[GGA-PBEsol] orthorhombic In2AlGaAs3Sb [#25]: lattice constant a = 4.237 Å, lattice constant b = 8.440 Å, lattice constant c = 5.997 Å